According to PBEsol, WLiNaO4 (I-4) (with the lattice vectors of NaLiCrO4) (remark: doubtful) has a hole mass (harmonic mean over directions) of 5.331 m_e.

According to WC, BiAg2KCl6 (R-3) (remark: doubtful) has a hole mass (harmonic mean over directions) of 3.675 m_e.

According to r2SCAN, arsenopyrite-type iridium dinitride (under biaxial strain of -1.5% in the (100) plane) (remark: doubtful) has a hole mass (harmonic mean over directions) of 0.406 m_e.

According to GAM, C16H22O8 (P-1) (under 2 GPa) has a hole mass (harmonic mean over directions) of 2.283 m_e.

At the PBEsol level, ScGaO3 (R3m) shows a hole mass (harmonic mean over directions) of 0.650 m_e.

At the PBEsol level, ordered Ga0.25Al0.75Sb (P-43m) shows a hole mass (harmonic mean over directions) of 0.133 m_e.

According to rVV10, C6H5ClN2 (P-1) (remark: doubtful) has a hole mass (harmonic mean over directions) of 3.768 m_e.

According to TM, C3H9ClSi (P21/m) (at 8 GPa) has a hole mass (harmonic mean over directions) of 1.335 m_e.

At the r2SCAN level, BiTlLiCs (R3m) shows a hole mass (harmonic mean over directions) of 0.386 m_e.

According to PBEsol, Y2C3N6 (C2/m) (remark: doubtful) has a hole mass (harmonic mean over directions) of 1.449 m_e.

At the HLE17 level, ordered CdSe0.5S0.5 (Pmc21) shows a hole mass (harmonic mean over directions) of 0.502 m_e and a median energy of the optical transitions of 5.865 eV.

According to MS1, ScSiO (R-3m) has a hole mass (harmonic mean over directions) of 0.851 m_e and a median energy of the optical transitions of 4.055 eV.

At the r2SCAN level, V3TaCs4N8 (P-4m2) (with the lattice vectors of Cs4TaNb3N8) (remark: doubtful) shows a hole mass (harmonic mean over directions) of 0.341 m_e.

According to HLE17, HgBe3S4 (P-43m) (with the lattice vectors of Be3HgSe4) has a hole mass (harmonic mean over directions) of 0.568 m_e.

According to PBEsol, barium titanium trisulfide (P3m1) has a hole mass (harmonic mean over directions) of 0.956 m_e, a shear modulus (Hill average) of 23.72 GPa, a Young's modulus (Hill average) of 63.64 GPa, an elastic constant C11 of 97.62 GPa and an elastic constant C12 of 63.82 GPa.

At the HSE06 level, BaHfSb2O8 (P-3m1) (remark: doubtful) shows a hole mass (harmonic mean over directions) of 2.619 m_e.

At the TM level, Sn2H2Cl4 (P21/c) (under 1.5 GPa) shows a hole mass (harmonic mean over directions) of 1.641 m_e.

According to LDA+U, Cu2ScLuO2Se2 (P4mm) (uniaxial [110] strain of -4.5%) has a hole mass (harmonic mean over directions) of 0.439 m_e, an energy relative to the unstrained cell of 16.45 meV/atom and a uniaxial stress, positive in tension of -8.084 GPa.

At the r2SCAN+D3(BJ) level, C20H8S2 (P21/c) (remark: doubtful) shows a hole mass (harmonic mean over directions) of 2.788 m_e.

At the r2SCAN level, IrSr2H5 (I4mm) shows a hole mass (harmonic mean over directions) of 1.122 m_e, a shear modulus (Hill average) of 30.57 GPa, a Young's modulus (Hill average) of 75.35 GPa, an elastic constant C11 of 80.81 GPa and an elastic constant C12 of 33.54 GPa.

According to r2SCAN+D3(BJ), C6FI2N3O6 (C2) has a hole mass (harmonic mean over directions) of 4.367 m_e.

According to GLLB-SC, spinel CdIn2O4 (Fd-3m) (at 4 GPa) (remark: doubtful) has a hole mass (harmonic mean over directions) of 1.549 m_e.

According to SCAN+rVV10, Sc2S2Se (Immm) (applied [001]–[100] shear of +3%) (remark: doubtful) has a hole mass (harmonic mean over directions) of 0.353 m_e.

At the rev-vdW-DF2 level, PtSnHfSe6 (R3) shows a hole mass (harmonic mean over directions) of 0.410 m_e.